| crystal | system | functional | remark | result |
|---|---|---|---|---|
| amorphous SiO2 with 4.1 OH per nm² | etch step (*O)3Si(OH) + HF(g) → (*O)2SiF(OH) + *OH (HF breaking the Si-O back bond), at a site where one Si atom starts bonded to O at 1.60, O at 1.63, O at 1.64, O at 1.64 Å, 1.45 nm² cell | ωB97M-V//r2SCAN+rVV10 with a CCSD(T) cluster correction | not checked against measurements; one patch of a glass that a learned potential made; one site of one small amorphous model; the surface is metastable, as it has a lower form | ΔE_ads before reaction (negative if bound) -0.57 eV; ΔE_rxn (separated reactants → product) -1.09 eV |
| Si(001)-(2×1):H surface, apart from the reacting sites | reaction SbH3(g) → SbH2* + H* (dissociative adsorption) at the two atoms of one dimer (bare Si and bare Si), 2.36 nm² cell | HSE06-D3(BJ)//r2SCAN+rVV10 | not checked against measurements | adsorption energy of the reactant before it reacts (negative values mean binding) -1.00 eV; reaction energy ΔE, separated reactants → product -2.91 eV |
| otherwise H-passivated 4H-SiC(000-1) surface with bilayer-high steps | reaction C3H8(g) → CH(CH3)2* + H* (dissociative adsorption; CH(CH3)2 goes to the Si atom and H to the C atom) at an atom of a step's edge and a top atom bonded to it (bare Si and bare C), 2.62 nm² cell | r2SCAN+rVV10 | not checked against measurements | adsorption energy of the reactant before it reacts (negative values mean binding) -0.38 eV; reaction energy ΔE, separated reactants → product -2.24 eV |